DFT results

With r2SCAN+rVV10, we obtain for the band of the Si-O stretch of OH bonded to Si (2 modes per cell) at the reacting site before the step O-Ru(EtCp)* + N2H4 → O-Ru(NHNH2)* + EtCpH (earlier: Ru(EtCp)(dmpd) binds at O-H and loses dmpd as Hdmpd; dmpd = 2,4-dimethylpentadienyl) on α-cristobalite SiO2(101) with a single-silanol density of 4.9 nm⁻² (A_cell = 1.6 nm²) (remark: such values missed their lab check in r2SCAN+rVV10) a minimum harmonic wavenumber among the band's modes of 909 cm⁻¹ and a harmonic wavenumber of the highest mode in the band of 927 cm⁻¹.